Computed values

DFT (r2SCAN) gives Pd2ZrIn (P63/mmc) a quadrupole coupling size (Zr) of 29.8 MHz, a highest NQR line (Zr) of 8.94 MHz, a field gradient Vzz (In) of 20.4 ×10²¹ V/m², a field gradient's asymmetry (In) of 0.00, a quadrupole coupling size (In) of 382 MHz and a highest NQR line (In) of 63.6 MHz.
DFT (r2SCAN) predicts that Na3Mn2CrS6 (C2/m) has a quadrupole coupling size (Cr) of 12.5 MHz and a highest NQR line (Cr) of 6.49 MHz.
r²SCAN+U predicts that Na3Sc3CrO8 (R-3m) has a quadrupole coupling size (Sc) of 21.0 MHz, a highest NQR line (Sc) of 4.50 MHz, a field gradient Vzz (Cr) of 10.7 ×10²¹ V/m², a field gradient's asymmetry (Cr) of 0.05, a quadrupole coupling size (Cr) of 38.7 MHz and a highest NQR line (Cr) of 19.3 MHz.
DFT (r2SCAN) gives Ca6ZnIn (I4/mmm) a quadrupole coupling size (In) of 49.2 MHz and a highest NQR line (In) of 8.20 MHz.